DFT results

At the r2SCAN+rVV10//rev-vdW-DF2 level, the reaction Ni(EtCp)2(g) + 2 CH3OH(g) → Ni(s) + 2 HCHO(g) + 7 C2H2(g) + 4 H2(g) (remark: this method missed its lab check, putting depositions too far uphill) shows a ZPE-uncorrected reaction energy (electronic energies only) of 20.41 eV, a free energy change of the reaction at 200 °C, 1 bar of each gas of 11.69 eV, a free energy change of the reaction at 300 °C, 1 bar of each gas of 10.21 eV and a free energy change of the reaction at 400 °C, 1 bar of each gas of 8.71 eV.